{"compound": "NaP2SbSe6", "space_group": "C2", "method": "MACE-MPA-0+D3(BJ) (machine-learned potential)", "average volume per atom [Å³/atom]": 25.7}